According to r2SCAN+rVV10, SnSSe in Cm (remark: doubtful: it includes the strain energy of another functional's geometry) has a ΔEf of -0.52 eV atom⁻¹. According to DFT-HSE06, ordered MgBr0.5Cl1.5 in C2/m has a calculated lowest direct band-gap energy E_dir of 6.487 eV. At the MACE-MPA-0 (machine-learned potential) level, the (11-20) surface of Pb2SSe in R-3m (8.5 Å film) shows a surface energy σ of 0.21 J m-2. According to DFT-PBEsol, substitutional Ge on the Sn site (6-fold site) in shandite-type Co3Sn2S2 (site fraction 1/8) has a density of states within about 0.4 eV of the Fermi energy of 0.545 states/eV per atom, a DOS spin polarization near EF of 16.28 %, a total magnetic moment per cell of 3.689 μ_B and a maximum local spin moment of 0.315 μ_B. According to DFT-r2SCAN, PbSiO3 (lead(II) metasilicate) in Cm (remark: doubtful: the gap is so narrow that the bands may be crossed or inverted) has a calculated Eg of 0.10 eV. At the optB88-vdW level, a sheet of PtSe2 shows a CBM depth below vacuum of 4.56 eV. At the DFT-PBEsol level, fcc copper shows a lattice parameter along the a axis of 3.567 angstrom. Measurements on it find a = 3.615 Å (fcc, precise measurement). According to rVV10, a neutral Cr-site vacancy in CrO3 (chromic anhydride) in Ama2 (32-site supercell, μ_O at the O-rich limit) has a formation enthalpy of 2.02 eV. At the DFT-PBE level, YInSc4AlN7 in Imm2 shows a volume per atom of 11.9 Å3/atom. According to DFT-PBE, the (0001) surface plane of WRh3 in P6_3/mmc (6.6 Å thin film) has a surface energy σ of 2.43 J m-2. At the DFT (LDA) level, a neutral Pt-site vacancy in PtCu4 in R-3m (simulation box of 35 atoms) shows a mean outward displacement of first-shell atoms from the defect site of -0.050 angstrom and a greatest distance moved by any host atom of 0.051 angstrom. According to revPBE, the (10-10) surface plane of Nb2C (niobium hemicarbide) in P-3m1 (21.7 Å thin film) has a work function φ of 2.57 eV. According to DFT (LDA), a sheet of WCSe in Pmn21 (2 layers) has a density of states within about 0.2 eV of the Fermi energy of 0.347 states/eV per atom. According to DFT-PBE, the (001) surface plane of δ′-dititanium nitride (8.8 Å thin film) has a surface energy σ of 1.93 J m-2. According to PBE+D3(BJ), As substituting for Te (site 1 of 3) in Pt4Se5Te3 in P3m1 (1 in 9) has a density of states within about 0.4 eV of the Fermi energy of 0.323 states/eV per atom. At the PET-MAD-S 1.6 (machine-learned potential) level, the (11-20) surface plane of ThAg2 in P6/mmm (12.0 Å thin film) shows a surface energy σ of 1.30 J m-2.